Simulation summary

r2SCAN+rVV10 gives a C atom (in CHNiO2; bonded to H, 2 O and Ni) of the adsorbed product of the step O-Ni(C5H5)* + HCOOH → O-Ni(O2CH)* + CpH (earlier: NiCp2 binds at O-H and loses Cp as CpH) on low-cristobalite SiO$_2$ (101) facet terminated by single silanols at 4.9/nm² (coverage 0.61 × 10¹⁴ cm⁻²) (remark: the product may have lower forms) a C–H bond length of 1.10 Å, a shortest C-O bond distance of 1.25 Å, a longest C–O bond length of 1.27 Å, a C–Ni bond length of 2.34 Å and a height along the surface normal, measured from the adsorbate-free slab's topmost heavy atom of 2.1 Å.
r2SCAN+rVV10 gives a C atom (in C3H7O; bonded to 3 H and C; C-C 1.52 Å) of reacted iPrOH (split into C3H7O (on Si) and H (on N)) on bare β-Si3N4(0001) (coverage 0.67 per nm²) (remark: the surface is metastable, as it has a lower form; other products may be lower) a C–H bond length of 1.09 Å and a height along the surface normal, measured from the adsorbate-free slab's topmost heavy atom of 3.5 Å.
r2SCAN+rVV10 gives a C atom (bonded to 2 H, C and Al; C-C 1.54 Å, C-Al 1.98 Å) of intact adsorbed AlEt3 on bare monoclinic ZrO2(-111) (coverage 0.75 per nm²) a C–H bond length of 1.10 Å and a height along the surface normal, measured from the adsorbate-free slab's topmost heavy atom of 2.9 Å.
r2SCAN+rVV10 predicts that a C atom (bonded to 2 H, N and C) of intact adsorbed HNEtMe on clean CoSi$_2$(111) surface with Si–Co–Si trilayer termination (coverage 0.91 × 10¹⁴ cm⁻²) has a C–H bond length of 1.09 Å, a C–N bond length of 1.50 Å, an interatomic distance between bonded C atoms of 1.51 Å and a height along the surface normal, measured from the adsorbate-free slab's topmost heavy atom of 2.5 Å.
r2SCAN+rVV10 gives a C atom (in C4H10AlO; bonded to H, O and 2 C) of the adsorbed product of the step O-H* + AlMe2(OiPr) → O-AlMe(OiPr)* + CH4 on a-HfO$_2$ (6.7 OH/nm²) (coverage 0.84 × 10¹⁴ cm⁻²) (remark: one small patch, and a learned potential made the glass; the product may have lower forms) a C–H bond length of 1.10 Å, a C–O bond length of 1.44 Å, an interatomic distance between bonded C atoms of 1.52 Å and a height along the surface normal, measured from the adsorbate-free slab's topmost heavy atom of -0.2 Å.
r2SCAN+rVV10 predicts that a C atom (in CH3Ga; bonded to 3 H and Ga) of the adsorbed product of the step O-H* + O-GaMe2* → (O)2GaMe* + CH4 (earlier: GaMe3 binds at O-H and loses Me as CH4) on rutile SnO$_2$(110) hydroxylated to 4.7 terminal OH and 4.7 bridging OH per nm² (coverage 0.78 × 10¹⁴ cm⁻²) (remark: the product may have lower forms) has a C–H bond length of 1.09 Å, a C–Ga bond length of 1.94 Å and a height along the surface normal, measured from the adsorbate-free slab's topmost heavy atom of 2.1 Å.
r2SCAN+rVV10 gives a C atom (in C6H16NSi; bonded to 3 H and C; one of 4 alike) of reacted SiH3(NiPr2) (split into C6H16NSi (on Ga and O) and H (on Ga)) on bare (010) face of beta-Ga$_2$O$_3$ (coverage 0.73 × 10¹⁴ cm⁻²) (remark: the surface is metastable, as it has a lower form; other products may be lower) a C–H bond length of 1.09 Å, an interatomic distance between bonded C atoms of 1.53 Å and a height along the surface normal, measured from the adsorbate-free slab's topmost heavy atom of 4.1 Å.
r2SCAN+rVV10 predicts that a C atom (in C3H7O; bonded to 3 H and C; one of 2 alike) of reacted iPrOH (split into C3H7O (on Ta) and H (on Ta)) on bare θ-TaN(0001), ending in Ta (coverage 1.12 per nm²) (remark: the surface is metastable, as it has a lower form; other products may be lower) has a C–H bond length of 1.09 Å, an interatomic distance between bonded C atoms of 1.51 Å and a height along the surface normal, measured from the adsorbate-free slab's topmost heavy atom of 3.4 Å.
r2SCAN+rVV10 gives a C atom (in C2H6Al; bonded to 3 H and Al, and to Cu of the surface) of the adsorbed product of the step AlMe3 → AlMe2* + Me* on pristine copper (100) substrate (coverage 0.99 × 10¹⁴ cm⁻²) (remark: the product may have lower forms) a C–H bond length of 1.10 Å, a C–Al bond length of 2.03 Å, a C(adsorbate)-Cu(surface) bond distance of 2.38 Å and a height along the surface normal, measured from the adsorbate-free slab's topmost heavy atom of 2.5 Å.
r2SCAN+rVV10 gives a C atom (in C2H5Zn; bonded to 2 H, C and Zn) of the adsorbed product of the step ZnEt2 → ZnEt* + Et* on pristine AlN (10$\bar{1}$0) facet (coverage 1.08 × 10¹⁴ cm⁻²) (remark: the product may have lower forms) a C–H bond length of 1.09 Å, an interatomic distance between bonded C atoms of 1.54 Å, a C–Zn bond length of 1.93 Å and a height along the surface normal, measured from the adsorbate-free slab's topmost heavy atom of 3.1 Å.
r2SCAN+rVV10 predicts that a C atom (in C2H5S; bonded to 3 H and C) of reacted EtSH (split into C2H5S (on Al) and H (on O)) on hydroxylated α-Al2O3(1-102), with 4.1 terminal OH and 4.1 bridging OH per nm² (coverage 0.82 per nm²) (remark: other products may be lower) has a C–H bond length of 1.09 Å, an interatomic distance between bonded C atoms of 1.52 Å and a height along the surface normal, measured from the adsorbate-free slab's topmost heavy atom of 2.3 Å.
r2SCAN+rVV10 gives a C atom (in C5H14NSi; bonded to 3 H and Si; one of 3 alike) of reacted SiMe3(NMe2) (split into C5H14NSi (on Ti) and H (on Ti)) on pristine titanium (0001) substrate (coverage 0.84 × 10¹⁴ cm⁻²) (remark: other products may be lower) a C–H bond length of 1.09 Å, a C–Si bond length of 1.87 Å and a height along the surface normal, measured from the adsorbate-free slab's topmost heavy atom of 5.3 Å.